Calculated properties

| Formula | Space group | Case | experimental value | Method | Remark | Result |
|---|---|---|---|---|---|---|
| Cs2Ac2ZrSe6 | C2/m | Cs vacancy | - | r2SCAN+rVV10 with HSE06 band edges | further charges may be stable | acceptor level (-/0) above E_v 0.54 eV; acceptor level (-/0) below E_c 2.15 eV |
| HfZrO4 | Pc | Ga on Hf's site next to Sr on Hf's site, an ordered alloy | - | HSE06 | the host may rearrange around Ga_Hf–Sr_Hf(0); the host may rearrange around Ga_Hf–Sr_Hf(-1) | acceptor level (-/0) above E_v 0.73 eV; acceptor level (-/0) below E_c 4.85 eV |
| HfSiO4 | I41/amd | P on Si's site next to Si on Hf's site | - | r2SCAN | - | donor level (0/+) above E_v 4.14 eV; acceptor level (-/0) above E_v 4.49 eV |
| CdTe | #181 | In substitutional on Cd (InCd) | CdTe (F-43m): defect level below the conduction band = 14.5 meV (for In, donor), defect level below the conduction band = 14 meV (for In, shallow donor) | r2SCAN+rVV10 with HSE06 band edges | - | donor level (0/+) above E_v 0.92 eV; donor level (0/+) below E_c 0.00 eV |